{"formula": "orthorhombic antimony triselenide", "case": "gold at the antimony position, Wyckoff position 4c, coordinated by 6 Se at an average distance of 2.95 Å", "xc": "HSE06", "remark": "a charge may not be stable", "highest thermodynamically stable charge state [e]": 4}
{"formula": "rutile GeO2", "sg": "P42/mnm", "case": "interstitial Fe", "xc": "HSE06", "remark": "a lower state may be missing; a charge may not be stable; a further charge may be stable; this method missed its lab check", "highest thermodynamically stable charge state [e]": 4}
{"formula": "rhombohedral BTO", "sg": "R3m", "case": "lanthanum at the barium position", "xc": "r2SCAN with HSE06 band edges", "remark": "a further charge may be stable; this method missed its lab check", "highest thermodynamically stable charge state [e]": 1, "lowest thermodynamically stable charge state [e]": 0.00}
{"formula": "monoclinic arsenic selenide", "case": "lead at the arsenic position, 4e Wyckoff site, 3 Se neighbours, mean distance 2.43 Å", "xc": "r2SCAN+rVV10 with HSE06 band edges", "remark": "a further charge may be stable; this method missed its lab check", "highest thermodynamically stable charge state [e]": 1, "lowest thermodynamically stable charge state [e]": -1}
{"formula": "tetragonal ordered AlSb0.5As0.5", "sg": "P-4m2", "case": "sulfur at the antimony position, ordered phase of the alloy", "xc": "DD-RSH-CAM", "remark": "this method missed its lab check", "highest thermodynamically stable charge state [e]": 1, "lowest thermodynamically stable charge state [e]": 0.00}
{"formula": "cubic ordered AlSb0.125As0.875", "sg": "F-43m", "case": "carbon at the aluminum position, ordered alloy, 16e Wyckoff site, mixed As3Sb1 coordination shell, average bond length 2.49 Å", "xc": "HSE06", "remark": "this method missed its lab check", "highest thermodynamically stable charge state [e]": 1}
{"formula": "orthorhombic ordered Mg0.5Zn0.5O", "sg": "Pmc2_1", "case": "yttrium at the zinc position, ordered phase of the alloy", "xc": "DD-RSH-CAM", "remark": "a further charge may be stable; this method missed its lab check", "highest thermodynamically stable charge state [e]": 1, "lowest thermodynamically stable charge state [e]": 0.00}
{"formula": "cubic ordered Mg0.75Cd0.25Te", "sg": "P-43m", "case": "titanium at the cadmium position, ordered phase of the alloy", "xc": "DD-RSH-CAM", "remark": "this method missed its lab check", "highest thermodynamically stable charge state [e]": 1, "lowest thermodynamically stable charge state [e]": 0.00}
{"formula": "cubic ordered Ga0.875Al0.125As", "sg": "F-43m", "case": "zirconium at the gallium position, ordered-alloy host, Wyckoff position 24g, coordinated by 4 As atoms (mean bond length 2.46 Å)", "xc": "DD-RSH-CAM", "remark": "this method missed its lab check", "highest thermodynamically stable charge state [e]": 1, "lowest thermodynamically stable charge state [e]": 0.00}
{"formula": "2H-molybdenum ditelluride", "sg": "P6_3/mmc", "case": "bromine at the tellurium position", "xc": "HSE06", "remark": "this method missed its lab check", "highest thermodynamically stable charge state [e]": 1, "lowest thermodynamically stable charge state [e]": -1}
{"formula": "monoclinic Al7BN8", "sg": "Cm", "case": "iron at an interstitial site, ordered phase of the alloy", "xc": "r2SCAN with HSE06 band edges", "remark": "a lower state may be missing; a further charge may be stable", "highest thermodynamically stable charge state [e]": 3, "lowest thermodynamically stable charge state [e]": -2}
{"formula": "cubic ordered ZnSe0.25S0.75", "sg": "P-43m", "case": "oxygen at an interstitial site, ordered phase of the alloy", "xc": "DD-RSH-CAM", "remark": "a lower state may be missing; this method missed its lab check", "highest thermodynamically stable charge state [e]": 2, "lowest thermodynamically stable charge state [e]": -2}
{"formula": "cubic SrTiO3", "sg": "Pm-3m", "case": "Re on Sr's site", "xc": "HSE06", "remark": "a further charge may be stable", "highest thermodynamically stable charge state [e]": 5, "lowest thermodynamically stable charge state [e]": 0.00}
{"formula": "ferroelectric LiTaO3", "sg": "R3c", "case": "Au on Li's site", "xc": "r2SCAN with HSE06 band edges", "remark": "a further charge may be stable", "highest thermodynamically stable charge state [e]": 4, "lowest thermodynamically stable charge state [e]": 0.00}
{"formula": "ordered Hf0.5Zr0.5O2", "sg": "P-1", "case": "aluminum at an interstitial site, ordered phase of the alloy", "xc": "DD-RSH-CAM", "remark": "a lower state may be missing; a further charge may be stable; this method missed its lab check", "highest thermodynamically stable charge state [e]": 3, "lowest thermodynamically stable charge state [e]": -1}
{"formula": "cubic ordered Ga0.75Al0.25P", "sg": "P-43m", "case": "lithium at the aluminum position, ordered phase of the alloy", "xc": "DD-RSH-CAM", "remark": "a charge may not be stable; a further charge may be stable", "highest thermodynamically stable charge state [e]": 4}